DFT results

Task: estimate the PBE0 result for Cu2NiSiO4 [P2/m] (-1.6% uniaxial strain along [001]).
Answer: theoretical band gap 3.87 eV